crystal, symmetry, system, method, result
Al4AsPS3, P-6m2, -, r²SCAN, average DOS within approximately ±0.2 eV of the Fermi level 0.107 states/eV per atom
HfTiO2S2, Cmmm, at 4 GPa, PBE+U, volume per atom 15.5 Å3/atom
In5Bi3, "I4/mcm, #140", uniaxial strain ε = -0.75% along [110], PBE, volume per atom 29.5 Å3/atom
tetragonal germanium dioxide, -, at p = 12 GPa, PET-MAD-S 1.6 (machine-learned potential), frequency of the lowest Γ-point optical mode (negative values denote imaginary frequencies) 149.4 1/cm
MgCd2ZnO4, "R3m, #160", -, r²SCAN, volume per atom 14.0 Å3/atom
Ni2Cu3Al3, "C2/m, #12", (010) plane strained biaxially by +1.5%, PET-OMAD-S (machine-learned potential), volume per atom 12.4 Å3/atom
CdAlInTe4, "I-4, #82", at p = 1 GPa, PBEsol, ΔV/V_0 -3.122 %
ε1-copper germanide, -, [001]–[100] shear strain: +3.6%, PBEsol, average DOS within approximately ±0.2 eV of the Fermi level 0.273 states/eV per atom; energy relative to the unstrained structure 2.781 meV atom⁻¹; shear stress σ_s 1.914 GPa